First-principles data

the system of one NO molecule and an unsupported graphene layer with a benzene-like C6 unit cut out and each of the 6 rim atoms functionalized with one H was studied in HSE06-D3(BJ) on r2SCAN+rVV10 geometries (remark: r2SCAN+rVV10 missed its lab check on the few such cases measured; a lower site may be missing; partly strain, at r2SCAN+rVV10's lattice constant), where its penetration barrier relative to the physisorption minimum equals 1.67 eV.